Computed values

crystal & symmetry & system & theory & remark & result & observed \\
\hline
monoclinic TiMoS$_4$ & Cm & - & GFN1-xTB (tight binding) & doubtful: it relaxed to a cell whose proportions differ from the given one's by over 8% & cell volume per atom 17.5 Å^3/atom & - \\
ZnO & F-43m & (110) surface, 6.4 Å film & DFT (PBEsol) & - & E$_{surf}$ 1.04 J m⁻² & - \\
orthorhombic Mg$_5$ZnO$_6$ & Cmmm & Au replacing Mg (AuMg) (site 3 of 3), 1 out of 20 & DFT (PBEsol) & - & cell length a 4.226 Å; lattice parameter b 12.66 Å; cell length c 4.309 Å; mean distance between the dopant and its 6 nearest neighbours 2.276 Å; relative variation of the volume per atom 2.153 % & - \\
BiSbSTe2 & R3m & sheet, 2 layers & PBE0@PBE & doubtful & VBM depth below vacuum 4.99 eV & - \\
tetragonal CsTlClI & P4mm & - & HSE06@PBE & - & computed band-gap energy 3.23 eV & - \\
orthorhombic chromium monoboride & - & (001) surface, t$_{film}$ = 11.6 Å & DFT (PBEsol) & - & work function 4.82 eV & CrB (Cmcm): work function = 3 eV (thermionic emission) \\
hexagonal close-packed elemental ruthenium & - & (10$\bar{1}$0) surface, t$_{film}$ = 9.3 Å & DFT (r2SCAN) & - & work function 4.73 eV & work function = 4.6 eV (single crystal, (10-10) face, recommended from several methods) \\
ScInO3 & R3c & - & DFT (r2SCAN) & - & static dielectric constant ε$_0$ 15.5 & - \\